Crystal & Symmetry & System & Functional & Result \\
\hline
Na$_2$SiO$_3$ (sodium metasilicate) & Cmc2$_1$, No. 36 & under biaxial strain of +2.4% in the (010) plane & PBEsol & distance from silicon to the furthest atom in its first coordination sphere 1.698 Å; out-of-plane strain normal to (010) -1.968 % \\
La2HgPbSi2 & Imm2 & - & PBEsol & distance from silicon to the furthest atom in its first coordination sphere 2.640 Å \\
ZrTaTi$_2$Si$_4$ & Pmmm, No. 47 & under 8 GPa pressure & PBEsol & distance from silicon to the furthest atom in its first coordination sphere 2.892 Å; change in cell volume -5.000 % \\
ZnSiO$_3$ (zinc metasilicate) & Cm, No. 8 & uniaxially strained by +1% along [001] & PBEsol & distance from silicon to the furthest atom in its first coordination sphere 1.870 Å; average lateral strain -0.447 % \\
Si2N2O & Cmc21 & +1.2% biaxial strain in the (001) plane & PBEsol & distance from silicon to the furthest atom in its first coordination sphere 1.744 Å; out-of-plane strain normal to (001) -0.376 % \\
Zr2VRu3Si3 & Amm2 & +3% uniaxial strain along [001] & PBEsol & distance from silicon to the furthest atom in its first coordination sphere 2.781 Å; average lateral strain -1.071 % \\
PtNiGeSi & Pmn2$_1$, No. 31 & - & PBEsol & distance from silicon to the furthest atom in its first coordination sphere 2.843 Å \\
TiSi$_2$O$_6$ & C222, No. 21 & under biaxial strain of +2% in the (001) plane & PBE & distance from silicon to the furthest atom in its first coordination sphere 1.647 Å; out-of-plane strain normal to (001) -2.550 % \\
SiGe & Pm, No. 6 & uniaxially strained by -1.6% along [010] & PBE & distance from silicon to the furthest atom in its first coordination sphere 2.449 Å; average lateral strain 0.287 % \\
FeB-type titanium monosilicide & Pnma, No. 62 & under 5 GPa pressure & PBEsol & distance from silicon to the furthest atom in its first coordination sphere 2.712 Å; change in cell volume -2.989 % \\
Ni$_4$SiGe$_3$ & Pmn2$_1$, No. 31 & uniaxially strained by -1.5% along [001] & r2SCAN & distance from silicon to the furthest atom in its first coordination sphere 2.400 Å; average lateral strain 0.463 % \\
Ti$_2$SiGe & Pmmm, No. 47 & under biaxial strain of +2.4% in the (100) plane & PBE & distance from silicon to the furthest atom in its first coordination sphere 2.992 Å; out-of-plane strain normal to (100) -2.112 % \\